Computed values

LuY9Co8Al6 in Pm, (10-2) surface by r²SCAN -> surface energy γ 1.17 J m⁻²
ZrOsTe in F-43m, (331) surface by r²SCAN (remark: may be polar) -> surface energy γ 1.55 J m⁻²
TiNiCu2 in Pmmn, (201) surface, no spin by r²SCAN -> surface energy γ 1.91 J m⁻²
Pb9TiO11 in P4, (110) surface plane by r2SCAN+rVV10 -> surface energy γ 0.65 J m⁻²
C54 titanium disilicide, (101) surface plane by r²SCAN -> surface energy γ 2.01 J m⁻²
Ca3Pt4Ge13 in Pm-3n, (110) surface plane, terminated at a different atomic plane by r²SCAN (remark: perhaps lowered by a distortion) -> surface energy γ 0.63 J m⁻²
Na7Bi2Nb5O21 in R3, (10-11) surface plane by r²SCAN -> surface energy γ 0.88 J m⁻²
CsLaTe4 in P4/nbm, (113) surface by r2SCAN+rVV10 -> surface energy γ 0.46 J m⁻²
Ga11AlO18 in Cm, (100) surface plane by r2SCAN+rVV10 -> surface energy γ 0.88 J m⁻²
Pd3Ga in P63/mmc, (20-21) surface by r²SCAN -> surface energy γ 1.36 J m⁻²
TiIn31P32 in P-43m, (100) surface by r2SCAN+rVV10 (remark: may be polar) -> surface energy γ 1.29 J m⁻²
chalcopyrite zinc silicon diarsenide in I-42d, (102) surface plane by r²SCAN -> surface energy γ 0.81 J m⁻²